crystal; space group; theory; shear modulus [GPa]; Young's modulus [GPa]
Nd2CoC; Immm; DFT (r2SCAN); 28; 72